Simulation summary

BEEF-vdW predicts that the (001) surface of Ti3Cu2O (space group P4132) (8.3 Å film) has a calculated electronic band gap of 0.00 eV.
DFT-PBEsol gives Ga₄InPSb₄ (space group No. 160) a calculated electronic band gap of 0.00 eV.
r2SCANh gives AgScSrTe₂Se (space group No. 36) an optical absorption threshold at 10 per micron of 2.313 eV, a spectral reflectance at 589 nm of 30.01 %, a refractive index n (λ = 589 nm) of 3.405, an optical constant k at λ = 589 nm of 0.239, a refractive index n (λ = 193 nm) of 1.862 and an optical constant k at λ = 193 nm of 1.931.
HISS predicts that a neutral interstitial hydrogen atom in AlZn₈Pt₆ (space group No. 148) (30-atom cell) has a DOS within ~0.4 eV of E_F of 0.299 states/eV per atom.
r2SCAN+SOC predicts that the TaAs(101̄0) surface (space group No. 194) (8.7 Å film) has a DOS within ~0.2 eV of E_F of 0.570 states/eV per atom.
DFT (LDA) gives substitutional mercury on the aluminum site in AlGaPAs (space group No. 25) (1 in 8) a calculated width of the largest electronic gap close to E_F of 0.952 eV and a calculated E_LUMO − E_HOMO of 0.000 eV.
DFT-PBEsol predicts that the (110) surface of TiNbV (space group P4/nmm) (6.7 Å film) has a calculated electronic band gap of 0.00 eV.
r2SCAN+SOC predicts that the (11-20) surface of Pd2AsTe (space group P-6m2) (7.9 Å film) has a WF of 4.87 eV.
vdW-DF2 predicts that the InNiCoSb(100) surface (space group No. 4) (14.6 Å film) has a DOS within ~0.2 eV of E_F of 0.683 states/eV per atom.
DFT-PBEsol predicts that substitutional silver on the calcium site in kutnahorite (MnCaC₂O₆) (1 in 4) has a total spin moment per cell of 19 μ_B and a maximum atom-resolved spin moment of 4.406 μ_B.
HISS predicts that the (100) surface of NaCd2InS4 (space group I-42m) (15.1 Å film) has an electron affinity χ of 4.29 eV.
DFT-r2SCAN gives the W₈Nb₂Ta(001) surface (space group No. 12) (13.7 Å film) a DOS within ~0.2 eV of E_F of 0.661 states/eV per atom.
optPBE-vdW gives a neutral Cu-on-U antisite in CsUCuSe3 (space group Cmcm) (36-atom cell, from the pure elements) (remark: doubtful: it includes the strain energy of another functional's geometry) a ΔE_f of 3.38 eV.
r2SCAN+rVV10 predicts that Ni₃GeTe₂ (space group No. 194) has a formation energy of -0.26 eV atom⁻¹.
DFT-HSE06 gives Ga₆PdNi₃Ca (space group No. 38) a calculated electronic band gap of 0.00 eV.
DFT (LDA) predicts that a neutral Bi vacancy in Y5Bi4S (space group I4/m) (30-atom cell) has a DOS within ~0.4 eV of E_F of 0.368 states/eV per atom.